Calculated properties

- AuZn2 (space group Immm, No. 71): PET-OMat-S (machine-learned potential) (remark: doubtful) bulk modulus B_0 91 GPa
- AuGaGeSe4 (space group I-4): MACE-MPA-0 (machine-learned potential) bulk modulus B_0 33 GPa
- Cr2Pd3Pt3 (space group Fmmm, No. 69): MACE-MPA-0 (machine-learned potential) (remark: not the ground state) bulk modulus B_0 202 GPa
- ordered In0.5Ga0.5As0.25Sb0.75 (space group R-3m, No. 166): DFT (PBEsol) bulk modulus B_0 63 GPa
- CrF2O (space group P4/mmm, No. 123): DFT (r2SCAN) (remark: not the ground state) bulk modulus B_0 150 GPa
- Co3Cu8 (space group C2/m, No. 12): SevenNet-l3i5 (machine-learned potential) bulk modulus B_0 190 GPa
- Nb2PdTe4 (space group C2/m, No. 12): PET-MAD-S 1.6 (machine-learned potential) bulk modulus B_0 73 GPa
- CrRh4 (space group I4/m, No. 87): MACE-MPA-0 (machine-learned potential) bulk modulus B_0 259 GPa
- IrSr3 (space group P6322, No. 182): hybrid DFT (HSE06) bulk modulus B_0 22 GPa
- Au5Fe (space group C2/m, No. 12): PET-OMat-S (machine-learned potential) bulk modulus B_0 133 GPa
- Cr2Mo5 (space group C2/m): hybrid DFT (HSE06) bulk modulus B_0 284 GPa
- Hf2Sn (space group P63/mmc, No. 194): DFT (r2SCAN) bulk modulus B_0 121 GPa
- AgTi (space group P4/mmm, No. 123): rev-vdW-DF2 bulk modulus B_0 120 GPa
- La2Ir4GeSi3 (space group P-4m2): PET-OMat-S (machine-learned potential) bulk modulus B_0 158 GPa
- Al2Te3 (space group I41md): DFT (PBEsol) bulk modulus B_0 18 GPa
- GaHg2NaO4 (space group I-42m, No. 121): DFT (PBEsol) bulk modulus B_0 79 GPa
- Nb8Rh (space group Fmmm, No. 69): DFT (r2SCAN) bulk modulus B_0 189 GPa
- F6ScW (space group Fm-3m, No. 225): DFT (r2SCAN) bulk modulus B_0 106 GPa
- Cd7STe6 (space group R3m): PET-OMAD-S (machine-learned potential) bulk modulus B_0 41 GPa
- Al3S4 (space group Cmmm): DFT (r2SCAN) bulk modulus B_0 80 GPa
- Ir2Ti (space group Pnma, No. 62): PET-MAD-S 1.6 (machine-learned potential) bulk modulus B_0 245 GPa
- CuNi2InSb (space group P3m1): PET-OMat-S (machine-learned potential) bulk modulus B_0 111 GPa
- FeGe2Mn (space group P4/mmm, No. 123): PET-OMat-S (machine-learned potential) bulk modulus B_0 177 GPa
- TaNbC2 (space group P-6m2): DFT (PBEsol) bulk modulus B_0 328 GPa
- CGe2Si7 (space group Imm2, No. 44): DFT (PBEsol) bulk modulus B_0 99 GPa
- F6TlV (space group R-3, No. 148), on the lattice of TlCrF6: DFT (PBEsol) bulk modulus B_0 42 GPa
- Ag3HfNaTe4 (space group P-43m, No. 215): MACE-MPA-0 (machine-learned potential) bulk modulus B_0 26 GPa
- CaO4Y2 (space group Fd-3m, No. 227): DFT (PBEsol) bulk modulus B_0 120 GPa
- ordered ZrNBr0.5I0.5 (space group Pmm2, No. 25): r2SCAN+D3(BJ) bulk modulus B_0 42 GPa
- Cr2N4Ti3 (space group C2/m, No. 12), at 4 GPa: DFT (PBEsol) bulk modulus B_0 288 GPa
- ordered YSc0.5Ga0.5N2 (space group C2/m, No. 12): PET-OMat-S+D3(BJ) (machine-learned potential) bulk modulus B_0 175 GPa
- Cu3Ti (space group Pm-3m, No. 221): DFT (PBEsol) bulk modulus B_0 146 GPa